Relaxed structures from a DFT study of the gas-phase ligand exchange Ru(C2H5)Cp(CO)2 + TiCl4 → RuCpCl(CO)2 + Ti(C2H5)Cl3

They can include metastable forms and fragments. Learned potentials proposed many of the starting structures.

The products' complex (9 C, 4 Cl, 10 H, 2 O, 1 Ru and 1 Ti atoms, singlet), relaxed in ωB97X-D3(BJ):
27
pbc="F F F"
Ru -2.061 0.911 0.143
C 3.865 -0.249 -0.921
H 4.098 0.137 -1.93
H 4.612 0.171 -0.223
C 3.829 -1.771 -0.879
H 3.585 -2.137 0.131
H 3.079 -2.173 -1.576
H 4.808 -2.196 -1.16
C -1.306 -1.099 0.707
H -0.396 -1.539 0.304
C -1.403 -0.311 1.904
H -0.558 -0.005 2.519
C -2.752 0.062 2.095
H -3.139 0.666 2.915
C -3.521 -0.477 0.998
H -4.599 -0.396 0.865
C -2.623 -1.217 0.17
H -2.895 -1.758 -0.737
C -2.063 1.009 -1.75
O -2.107 1.033 -2.886
C -3.063 2.516 0.267
O -3.703 3.451 0.384
Ti 2.167 0.779 -0.418
Cl 3.098 2.752 -0.706
Cl -0.042 2.187 0.197
Cl 2.092 -0.128 1.605
Cl 0.997 -0.219 -2.02
